First-principles data

- IGZO (P2/m, monoclinic), Sn substituting for Ga next to a Zn-site vacancy (Sn_{Ga}–V_{Zn}), ordered cation arrangement, net magnetization 1 μB (q = +2), 0 μB (q = +1): HISS + one-dimensional multiphonon theory with HSE06 coupling (remark: one charge is never the lowest (negative U); such values missed their lab check badly, and real capture can be far faster) direct multiphonon capture cross-section at 300 K (hole capture at charge +1) 1.3e-18 cm²
- 4H-silicon carbide, interstitial Ru atom (Ru_{i}), total magnetic moment 1 μB for q = +1 and 0 μB for q = 0, metastable configuration at q = 0: r²SCAN + one-dimensional multiphonon theory with HSE06 coupling (remark: one charge is never the lowest (negative U); a lower electronic state was found; the carrier changes its orbital on the way; from an extrapolated curve; such values missed their lab check badly, and real capture can be far faster) direct multiphonon capture cross-section at 300 K (electron capture at charge +1) 3.7e-14 cm²